Computed values

Crystal  Case  Functional  Remark  Greatest height of the film's O beyond its outermost cations [Å]
short-circuited RuAl(110)/Hf$_{0.5}$Zr$_{0.5}$O$_{2}$(001)/RuAl(110) capacitor with a ferroelectric Pca2_1 film  8 cation planes thick, ordered alloy, CsCl-type RuAl strained to fit the film, abrupt single-domain model, polarization counted from cubic fluorite, with 1/2 F added for each outermost cation at its top interface, polarized away from the top interface, at the interface that the polarization points away from  r2SCAN+rVV10  not checked against measurements  1.77
orthorhombic (Pca2_1) Hf$_{0.5}$Zr$_{0.5}$O$_{2}$(001) ferroelectric capacitor with O-terminated IrO$_{2}$(100) electrodes at zero bias  8 cation planes thick, ordered alloy, rutile IrO2 strained to fit the film, abrupt single-domain model, polarization counted from cubic fluorite, with 1/2 O removed and 1/2 F added for each outermost cation at its top interface, polarized away from the top interface, at the interface that the polarization points away from  r2SCAN+rVV10  not checked against measurements; the film reconstructed here  1.22
a shorted capacitor of polar (Pca21) Hf0.5Zr0.5O2 (001) between Ti-ended TiN(111) electrodes  8 cation planes thick, ordered alloy, rock-salt TiN strained to fit the film, abrupt single-domain model, polarization counted from cubic fluorite, with 1/2 H added for each outermost cation at its top interface, polarized toward the top interface, at the interface that the polarization points toward  r2SCAN+rVV10  not checked against measurements  1.25
ferroelectric orthorhombic (Pca2_1) Hf$_{0.5}$Zr$_{0.5}$O$_{2}$(111) sandwiched between short-circuited Pt(111) electrodes  6 cation planes thick, ordered alloy, fcc Pt strained to fit the film, abrupt single-domain model, polarization counted from cubic fluorite, with 1/2 O added and 1/2 H added for each outermost cation at its top interface, polarized away from the top interface, at the interface that the polarization points away from  r2SCAN+rVV10  not checked against measurements; an electrode reconstructed  2.04